Relaxed structures from a DFT study of the As vacancy at the As core of the perfect 60° dislocation in GaAs (F-43m)

They can include metastable forms and reference structures, such as a clean host or a free molecule. Learned potentials proposed many of the starting structures, and made any amorphous part.

The defect in the dipole's cell (As287Ga288, charge -1), relaxed in r2SCAN:
575
Lattice="18.9511 -19.7375 -0.8986 22.6495 19.7375 0.508 0 0 16.0337" pbc="T T T"
As 24.828 -0.443 -0.219
As 23.025 -3.724 0.03
Ga 18.332 -2.889 0.027
Ga 25.326 -2.88 0.024
As 16.09 -3.751 0.134
As 20.656 -16.877 0.211
Ga 23.042 -16.064 0.218
As 23.201 -13.591 0.241
As 25.616 -10.308 0.237
Ga 20.934 -9.468 0.233
As 20.88 -7.006 0.18
As 27.959 -6.928 0.207
Ga 16.262 -6.19 0.249
Ga 23.187 -6.189 0.154
As 30.339 -3.441 0.191
Ga 16.131 -16.038 0.268
As 16.279 -13.583 0.33
Ga 18.587 -12.753 0.272
Ga 25.57 -12.809 0.26
As 18.629 -10.298 0.279
Ga 27.953 -9.447 0.263
Ga 30.301 -6 0.272
Ga 14.062 -9.452 0.406
As 13.995 -7.025 0.429
Ga 11.623 -3.004 0.44
As 11.778 -10.265 0.519
Ga 32.879 -2.74 0.492
As 11.079 -0.636 0.452
Ga 9.467 -6.349 0.616
As 7.161 -7.053 0.706
As 9.453 -3.972 0.736
As 40.442 -0.445 0.661
As 33.508 -0.318 0.732
Ga 35.921 0.447 0.69
As 36.465 2.872 0.835
Ga 5.094 -2.909 0.86
As 5.587 -0.513 1.019
Ga 32.142 3.975 1.005
Ga 34.444 7.064 0.963
Ga 1.226 0.423 1.053
As 29.906 3.111 1.142
As 32.134 6.365 1.057
As 8.836 2.39 1.249
Ga 27.563 7.073 1.234
As 27.524 9.491 1.249
Ga 29.815 10.282 1.152
Ga 8.062 -0.366 1.349
Ga 11.299 3.366 1.275
As 11.307 5.954 1.251
As 25.315 6.182 1.349
Ga 13.641 6.896 1.325
As 13.654 9.426 1.274
Ga 15.999 10.26 1.346
Ga 22.969 10.267 1.344
Ga 25.313 13.562 1.325
Ga 25.445 3.737 1.41
As 18.408 6.143 1.405
Ga 20.712 6.972 1.4
As 20.666 9.433 1.371
As 23.013 12.719 1.37
As 16.061 12.752 1.351
Ga 18.422 13.551 1.392
As 25.449 16.002 1.398
As 14.42 -0.533 1.55
As 16.262 2.828 1.459
As 23.212 2.852 1.504
Ga 18.561 3.676 1.489
As 18.621 16.017 1.452
Ga 21 16.858 1.461
Ga 16.664 0.376 1.696
Ga 23.621 0.412 1.741
As 21.366 -0.452 1.766
As 28.28 -0.361 1.778
As 19.523 -3.725 2.049
Ga 21.799 -2.894 2.003
As 26.61 -3.665 2.072
Ga 14.916 -2.912 2.12
Ga 28.953 -2.776 2.125
Ga 30.273 0.905 2.068
Ga 19.551 -16.039 2.225
Ga 22.052 -12.756 2.242
As 22.102 -10.288 2.236
Ga 24.434 -9.477 2.23
As 17.423 -7.019 2.245
As 24.397 -6.997 2.172
Ga 19.702 -6.181 2.175
Ga 26.72 -6.147 2.191
As 17.21 -16.889 2.258
As 19.719 -13.58 2.266
Ga 15.185 -12.723 2.348
As 29.116 -10.31 2.284
Ga 17.488 -9.464 2.286
As 31.478 -6.891 2.307
As 15.2 -10.288 2.383
Ga 10.633 -9.476 2.547
Ga 12.848 -6.19 2.452
Ga 33.856 -6.125 2.451
As 12.707 -3.762 2.474
As 34.018 -3.639 2.502
As 10.597 -7.068 2.607
Ga 36.456 -2.864 2.565
Ga 8.384 -2.642 2.556
Ga 6.084 -6.18 2.723
As 36.98 -0.433 2.682
Ga 39.369 0.414 2.674
As 6.2 -3.763 2.799
Ga 32.578 0.733 2.781
Ga 35.467 3.798 2.859
As 35.54 6.223 2.943
As 33.177 3.09 2.977
As 2.304 -0.435 3.053
Ga 4.723 0.365 3.106
As 5.227 2.814 3.11
Ga 7.685 3.539 3.098
Ga 31 7.131 3.084
As 30.967 9.534 3.14
Ga 28.763 3.908 3.163
As 7.777 6.057 3.162
As 28.723 6.317 3.223
Ga 10.133 6.906 3.201
As 12.703 2.781 3.305
As 24.118 9.454 3.341
Ga 12.49 10.314 3.254
Ga 26.399 10.313 3.269
As 26.434 12.746 3.309
As 26.601 2.912 3.421
Ga 15.022 3.664 3.414
As 14.897 6.142 3.354
As 21.885 6.154 3.411
Ga 17.221 6.972 3.395
Ga 24.163 7.005 3.358
As 17.186 9.448 3.36
Ga 19.513 10.263 3.376
As 19.573 12.728 3.394
Ga 21.903 13.56 3.389
Ga 24.438 16.878 3.438
Ga 13.258 0.345 3.471
As 19.768 2.849 3.524
Ga 22.04 3.696 3.493
As 22.098 16.016 3.456
Ga 20.155 0.399 3.728
Ga 27.046 0.495 3.728
As 17.892 -0.45 3.756
As 24.828 -0.44 3.788
As 23.022 -3.722 4.036
Ga 18.338 -2.885 4.031
Ga 25.325 -2.878 4.032
As 16.101 -3.753 4.128
As 20.664 -16.878 4.217
Ga 23.052 -16.051 4.204
As 23.202 -13.582 4.245
As 25.617 -10.303 4.243
Ga 20.937 -9.467 4.238
As 20.881 -7.006 4.184
As 27.961 -6.928 4.22
Ga 16.271 -6.192 4.249
Ga 23.188 -6.187 4.16
As 30.34 -3.439 4.2
Ga 16.132 -16.037 4.274
As 16.281 -13.582 4.335
Ga 18.589 -12.75 4.276
Ga 25.57 -12.801 4.257
As 18.63 -10.295 4.282
Ga 27.956 -9.449 4.28
Ga 30.302 -5.998 4.283
Ga 14.068 -9.46 4.398
As 14.007 -7.036 4.41
As 11.782 -10.265 4.516
Ga 11.591 -2.896 4.521
Ga 32.88 -2.74 4.5
As 11.23 -0.458 4.514
Ga 9.426 -6.151 4.564
As 9.344 -3.701 4.582
As 7.165 -7.001 4.716
As 40.443 -0.443 4.67
As 33.509 -0.317 4.74
Ga 35.923 0.447 4.697
Ga 5.229 -2.832 4.826
As 36.467 2.872 4.842
As 6.042 -0.49 4.976
Ga 32.142 3.977 5.012
Ga 34.444 7.063 4.967
Ga 1.227 0.419 5.053
As 29.906 3.113 5.15
As 32.134 6.366 5.063
Ga 8.98 0.405 5.158
As 8.937 2.853 5.151
Ga 11.399 3.628 5.239
As 11.33 6.115 5.232
Ga 27.569 7.091 5.244
Ga 29.828 10.322 5.163
Ga 13.679 6.949 5.337
As 13.671 9.462 5.285
As 27.536 9.514 5.257
Ga 25.346 13.592 5.332
Ga 25.448 3.744 5.42
As 18.409 6.149 5.416
As 25.322 6.191 5.358
Ga 20.713 6.979 5.411
As 20.673 9.441 5.38
Ga 16.012 10.277 5.357
Ga 22.978 10.28 5.353
As 23.038 12.736 5.379
As 16.07 12.764 5.361
Ga 18.429 13.557 5.402
As 25.547 16.038 5.406
As 16.264 2.832 5.468
As 23.214 2.856 5.514
Ga 18.562 3.683 5.505
As 18.626 16.021 5.463
Ga 21.003 16.859 5.47
As 14.492 -0.535 5.561
Ga 16.703 0.393 5.741
Ga 23.62 0.414 5.748
As 21.367 -0.452 5.775
As 28.279 -0.359 5.786
Ga 21.799 -2.895 6.011
As 19.525 -3.729 6.053
As 26.608 -3.664 6.08
Ga 14.934 -2.919 6.115
Ga 28.952 -2.775 6.134
Ga 30.273 0.906 6.071
Ga 19.554 -16.035 6.224
Ga 22.053 -12.753 6.25
As 22.101 -10.286 6.245
Ga 24.433 -9.475 6.24
As 17.425 -7.022 6.25
As 24.396 -6.996 6.18
Ga 19.704 -6.183 6.181
Ga 26.72 -6.146 6.202
As 17.211 -16.886 6.264
As 19.719 -13.576 6.272
As 29.122 -10.312 6.309
Ga 17.49 -9.465 6.291
As 31.479 -6.888 6.319
Ga 15.186 -12.723 6.352
As 15.201 -10.288 6.384
Ga 12.86 -6.241 6.429
As 12.741 -3.826 6.434
Ga 10.618 -9.438 6.51
As 10.57 -7.019 6.536
Ga 33.857 -6.123 6.462
As 34.018 -3.637 6.512
Ga 36.456 -2.862 6.573
As 36.979 -0.43 6.69
Ga 12.46 0.232 6.662
Ga 39.367 0.417 6.679
Ga 6.072 -6.189 6.754
As 6.153 -3.763 6.847
Ga 8.452 -3.058 6.775
Ga 32.577 0.733 6.787
Ga 4.838 0.374 6.95
Ga 35.468 3.798 6.865
As 35.542 6.222 6.944
As 2.381 -0.435 7.007
As 33.177 3.09 6.983
As 5.252 2.833 7.092
Ga 31.001 7.132 7.088
As 30.965 9.536 7.143
As 12.578 2.705 7.206
Ga 7.679 3.605 7.164
Ga 28.763 3.909 7.171
As 7.779 6.1 7.176
As 28.723 6.318 7.229
As 9.077 -0.735 7.296
Ga 10.15 6.9 7.252
Ga 12.493 10.318 7.271
Ga 26.397 10.309 7.279
As 26.428 12.742 7.327
As 26.601 2.913 7.43
Ga 14.952 3.558 7.42
As 14.862 6.074 7.362
As 21.884 6.153 7.419
Ga 17.19 6.936 7.407
Ga 24.162 7.004 7.366
As 17.175 9.424 7.368
As 24.116 9.453 7.35
Ga 19.505 10.251 7.385
As 19.575 12.721 7.401
Ga 21.907 13.559 7.393
Ga 24.467 16.883 7.418
As 19.767 2.844 7.533
Ga 22.037 3.695 7.503
As 22.118 16.017 7.455
Ga 20.162 0.395 7.744
Ga 27.045 0.495 7.737
As 17.91 -0.458 7.783
As 24.826 -0.44 7.797
As 23.022 -3.725 8.046
Ga 18.326 -2.897 8.032
Ga 25.323 -2.879 8.042
As 16.091 -3.762 8.148
As 20.672 -16.875 8.214
Ga 23.058 -16.059 8.206
As 23.205 -13.586 8.25
Ga 20.936 -9.467 8.248
As 20.879 -7.006 8.195
As 27.96 -6.927 8.232
Ga 23.188 -6.192 8.173
As 30.338 -3.439 8.209
Ga 16.133 -16.034 8.28
As 16.28 -13.579 8.342
Ga 25.566 -12.788 8.279
Ga 18.59 -12.749 8.284
As 18.629 -10.295 8.291
As 25.615 -10.294 8.258
Ga 27.957 -9.446 8.297
Ga 16.268 -6.192 8.25
Ga 30.301 -5.998 8.293
Ga 14.066 -9.469 8.401
As 14.006 -7.05 8.411
As 11.77 -10.25 8.49
Ga 11.696 -3.011 8.49
Ga 32.877 -2.739 8.508
As 11.232 -0.627 8.516
Ga 9.48 -6.347 8.623
As 7.168 -7.041 8.728
As 9.496 -3.966 8.725
As 40.47 -0.444 8.656
As 33.506 -0.316 8.748
Ga 35.919 0.45 8.703
As 36.467 2.875 8.849
Ga 5.178 -2.864 8.886
Ga 1.269 0.421 9.015
Ga 32.142 3.975 9.018
Ga 34.439 7.075 8.957
As 5.714 -0.442 9.078
As 32.133 6.365 9.068
Ga 8.105 0.372 9.198
As 8.818 2.755 9.197
As 29.908 3.109 9.155
Ga 29.816 10.291 9.173
Ga 11.356 3.401 9.259
As 11.32 5.973 9.26
Ga 13.65 6.901 9.34
Ga 27.564 7.076 9.252
As 13.658 9.43 9.291
As 27.525 9.495 9.267
Ga 25.332 13.584 9.349
Ga 25.444 3.738 9.428
As 18.395 6.125 9.423
As 25.316 6.184 9.366
Ga 20.7 6.965 9.417
As 20.666 9.429 9.389
Ga 16.001 10.26 9.362
Ga 22.971 10.272 9.362
As 23.027 12.729 9.39
As 16.065 12.752 9.367
Ga 18.426 13.552 9.406
As 25.506 16.035 9.425
As 14.419 -0.654 9.503
As 16.226 2.774 9.475
As 23.211 2.851 9.522
Ga 18.523 3.65 9.503
As 18.631 16.018 9.465
Ga 21.013 16.86 9.465
Ga 16.605 0.302 9.733
As 21.369 -0.455 9.788
As 28.278 -0.361 9.794
Ga 23.621 0.411 9.76
Ga 21.794 -2.898 10.019
As 19.519 -3.73 10.062
As 26.606 -3.666 10.09
Ga 28.95 -2.777 10.143
Ga 30.274 0.903 10.083
Ga 19.558 -16.038 10.23
As 24.395 -7.004 10.195
Ga 19.698 -6.183 10.191
Ga 26.717 -6.149 10.214
Ga 14.973 -2.914 10.182
As 17.214 -16.885 10.268
As 19.72 -13.578 10.28
Ga 22.055 -12.759 10.26
As 22.1 -10.291 10.255
As 29.122 -10.338 10.313
Ga 17.485 -9.466 10.299
Ga 24.434 -9.487 10.262
As 17.419 -7.023 10.257
As 31.477 -6.898 10.325
Ga 15.184 -12.724 10.361
As 15.196 -10.291 10.393
Ga 12.874 -6.274 10.448
Ga 10.639 -9.523 10.54
Ga 33.853 -6.129 10.466
As 12.787 -3.874 10.462
As 34.017 -3.641 10.516
As 10.616 -7.131 10.593
Ga 36.455 -2.863 10.573
As 36.985 -0.432 10.688
Ga 39.377 0.417 10.668
Ga 6.078 -6.213 10.759
Ga 8.472 -3.1 10.776
Ga 32.579 0.734 10.797
As 6.167 -3.784 10.861
Ga 35.466 3.806 10.868
As 35.535 6.232 10.944
As 33.177 3.091 10.991
As 2.271 -0.427 11.052
Ga 4.644 0.426 11.077
As 5.212 2.85 11.128
Ga 30.996 7.115 11.097
As 9.063 -0.744 11.167
Ga 7.654 3.613 11.203
Ga 28.762 3.898 11.178
As 7.767 6.099 11.199
As 28.719 6.305 11.238
As 30.964 9.514 11.152
As 12.666 2.641 11.3
Ga 10.151 6.863 11.251
Ga 12.488 10.304 11.275
Ga 26.393 10.301 11.287
As 26.427 12.735 11.335
Ga 13.19 0.14 11.411
As 26.6 2.906 11.437
Ga 14.968 3.603 11.426
As 14.873 6.097 11.369
As 21.878 6.147 11.426
Ga 17.197 6.946 11.412
Ga 24.157 6.998 11.373
As 17.176 9.428 11.376
As 24.111 9.447 11.358
Ga 19.504 10.252 11.393
As 19.568 12.72 11.409
Ga 21.898 13.556 11.403
Ga 24.434 16.877 11.444
As 19.754 2.838 11.535
Ga 22.027 3.69 11.507
As 22.095 16.014 11.467
Ga 27.045 0.49 11.746
As 17.899 -0.468 11.773
As 24.827 -0.443 11.807
Ga 20.152 0.391 11.751
Ga 25.321 -2.88 12.049
As 23.018 -3.725 12.054
Ga 18.345 -2.895 12.057
As 20.654 -16.874 12.234
Ga 23.039 -16.046 12.242
As 20.875 -7.008 12.203
As 27.96 -6.939 12.238
Ga 23.183 -6.19 12.18
As 16.122 -3.789 12.172
As 30.34 -3.444 12.216
Ga 16.133 -16.036 12.289
As 23.198 -13.581 12.272
Ga 18.586 -12.752 12.293
Ga 25.576 -12.828 12.324
As 18.623 -10.295 12.301
As 25.618 -10.321 12.281
Ga 20.931 -9.471 12.258
Ga 27.957 -9.466 12.304
Ga 16.276 -6.216 12.276
Ga 30.3 -6.005 12.299
As 16.276 -13.579 12.353
Ga 14.07 -9.482 12.421
As 14.014 -7.065 12.437
As 11.783 -10.283 12.53
Ga 11.656 -3.032 12.464
Ga 32.881 -2.741 12.515
As 11.166 -0.65 12.457
Ga 9.478 -6.392 12.625
As 7.161 -7.06 12.738
As 9.484 -4.018 12.722
As 40.418 -0.444 12.675
Ga 35.93 0.451 12.707
As 33.515 -0.317 12.754
Ga 5.175 -2.881 12.895
As 36.465 2.88 12.854
Ga 32.141 3.97 13.028
Ga 34.446 7.05 12.981
As 5.701 -0.463 13.074
Ga 8.123 0.304 13.142
Ga 1.185 0.432 13.056
As 32.133 6.358 13.078
As 8.829 2.707 13.198
As 29.906 3.106 13.165
Ga 29.813 10.274 13.18
Ga 11.367 3.405 13.272
As 11.317 5.969 13.274
Ga 13.646 6.899 13.349
Ga 27.561 7.067 13.259
As 13.655 9.427 13.3
As 27.521 9.485 13.274
Ga 25.442 3.734 13.434
As 18.4 6.135 13.431
As 25.313 6.178 13.373
Ga 20.704 6.969 13.425
As 20.665 9.431 13.397
Ga 15.997 10.257 13.37
Ga 22.97 10.27 13.37
As 16.059 12.749 13.375
As 23.023 12.727 13.397
Ga 18.418 13.549 13.415
Ga 25.329 13.576 13.356
As 25.502 16.025 13.431
As 16.239 2.812 13.485
As 23.209 2.848 13.526
Ga 18.541 3.666 13.515
As 18.613 16.015 13.474
Ga 20.986 16.856 13.476
As 14.428 -0.568 13.611
Ga 16.658 0.361 13.722
As 21.367 -0.456 13.794
As 28.28 -0.363 13.803
Ga 23.62 0.41 13.768
Ga 21.8 -2.897 14.033
As 19.527 -3.731 14.082
As 26.607 -3.666 14.095
Ga 14.935 -2.939 14.136
Ga 28.952 -2.778 14.149
Ga 30.277 0.899 14.086
Ga 19.547 -16.037 14.249
As 24.394 -6.998 14.198
Ga 19.701 -6.185 14.204
Ga 26.717 -6.147 14.215
As 17.206 -16.887 14.282
As 19.714 -13.578 14.291
Ga 22.048 -12.756 14.277
As 29.118 -10.351 14.322
As 22.098 -10.288 14.264
Ga 17.486 -9.47 14.317
Ga 24.43 -9.477 14.262
As 17.423 -7.027 14.283
As 31.475 -6.901 14.333
Ga 15.183 -12.723 14.378
As 15.195 -10.287 14.419
Ga 12.868 -6.258 14.456
Ga 33.851 -6.13 14.476
As 12.748 -3.85 14.461
As 34.015 -3.642 14.527
Ga 10.638 -9.511 14.561
As 10.61 -7.115 14.619
Ga 36.452 -2.863 14.589
As 36.976 -0.431 14.706
Ga 39.364 0.416 14.7
Ga 6.072 -6.206 14.761
Ga 8.495 -3.135 14.761
Ga 32.582 0.731 14.803
As 6.168 -3.785 14.872
Ga 35.468 3.798 14.885
As 2.246 -0.434 15.049
As 33.177 3.089 15.002
As 35.539 6.222 14.969
Ga 4.617 0.414 15.057
As 5.211 2.821 15.14
Ga 30.998 7.115 15.107
As 9.001 -0.776 15.162
Ga 28.762 3.899 15.187
As 7.781 5.995 15.233
As 28.72 6.306 15.247
As 30.966 9.514 15.162
As 12.652 2.685 15.337
Ga 7.697 3.445 15.279
Ga 10.137 6.842 15.266
Ga 12.483 10.298 15.283
Ga 26.393 10.298 15.294
As 26.424 12.73 15.341
As 26.599 2.907 15.445
Ga 14.976 3.613 15.448
As 14.874 6.103 15.379
As 21.882 6.149 15.434
Ga 17.201 6.951 15.421
Ga 24.16 6.998 15.381
As 17.175 9.43 15.384
As 24.112 9.446 15.366
Ga 19.504 10.253 15.401
As 19.564 12.719 15.416
Ga 21.893 13.553 15.409
Ga 24.413 16.873 15.441
Ga 13.095 0.214 15.475
As 19.767 2.845 15.544
Ga 22.038 3.692 15.515
As 22.08 16.011 15.47
As 17.896 -0.455 15.776
Ga 20.156 0.397 15.755
Ga 27.046 0.492 15.754
